Calculated properties

CdInBiSe [R3m] was studied in DFT (PBEsol), where its volume equals 33 Å³/atom.
Pt2Si [I4/mmm] was studied in DFT (r2SCAN), where its bulk modulus equals 228 GPa.